- C5Ge2Si3 in R3m, rhombohedral: PBEsol DOS within ~0.2 eV of EF 0.232 states/eV per atom
- Ta2Fe3Mn in R-3m, rhombohedral: r²SCAN+rVV10 DOS within ~0.2 eV of EF 0.757 states/eV per atom, degree of spin polarisation around EF 12.03 %, largest atomic spin magnetic moment 2.241 Bohr magnetons
- TiPtAl5 in P4/mmm, tetragonal: mBEEF DOS within ~0.2 eV of EF 0.446 states/eV per atom
- Ta2Al3Si in Fmmm, orthorhombic: HSE06 DOS within ~0.2 eV of EF 0.200 states/eV per atom, Hill shear modulus 43.59 GPa, Young's modulus (Voigt–Reuss–Hill average) 116.1 GPa, Poisson's ratio from the Hill-averaged bulk and shear moduli 0.331, longitudinal wave velocity of the polycrystalline aggregate 5.160 km s⁻¹, speed of sound (shear waves, polycrystal) 2.591 km s⁻¹
- Al2AuZn3 in R-3m, rhombohedral, with the lattice vectors of Mg2AuZn3: HSE06 DOS within ~0.2 eV of EF 0.294 states/eV per atom
- Ta5V in Cmmm, orthorhombic: PBEsol DOS within ~0.2 eV of EF 1.436 states/eV per atom, Hill shear modulus 63.91 GPa, Young's modulus (Voigt–Reuss–Hill average) 173.7 GPa, directionally averaged bare plasma frequency 7.468 eV, orientation-averaged ρλ product 4.770 10⁻¹⁶ Ω m², Poisson's ratio from the Hill-averaged bulk and shear moduli 0.359
- ScGe2 in Cmcm, orthorhombic: PBEsol DOS within ~0.2 eV of EF 0.384 states/eV per atom
- TaVPd2Si4 in P4/mmm, tetragonal: LDA (VWN) DOS within ~0.2 eV of EF 0.538 states/eV per atom